{"formula": "N2 Ti3", "sg": "R-3c, no. 167", "xc": "optB86b-vdW", "density of states within about 0.2 eV of the Fermi level [states/eV per atom]": 0.431}
{"formula": "Au1 Pd2 Sr1", "sg": "R-3m, no. 166", "xc": "rev-vdW-DF2", "remark": "doubtful: it includes the strain energy of another functional's geometry", "formation energy [eV per atom]": -0.48}
{"formula": "Bi1 In2 Te1", "sg": "R-3m, no. 166", "xc": "DFT (PBEsol)", "elastic Debye temperature [K]": 171.8}
{"formula": "As4 Cs2 Mg3 Si1", "sg": "C222, no. 21", "xc": "DD-r2SCANH", "computed band gap [eV]": 2.24}
{"formula": "CsVI3", "sg": "P63/mmc", "xc": "B3LYP", "remark": "not the ground state", "magnetic moment [μB per atom]": 0.60}
{"formula": "C3 Si2 Zr1", "sg": "Imm2, no. 44", "case": "(100) biaxial strain, ε = -3.6%", "xc": "B3LYP", "remark": "doubtful", "computed smallest direct gap [eV]": 1.433}
{"formula": "Co1 Ge2 Hf2 Pt1", "sg": "P3m1, no. 156", "xc": "MACE-MPA-0 (machine-learned potential)", "volume [Å³ per atom]": 16.9}
{"formula": "ordered MgZr0.5Ti0.5", "sg": "P4mm, no. 99", "xc": "HSE06 hybrid DFT", "remark": "without LO-TO splitting", "highest zone-center phonon [cm⁻¹]": 259}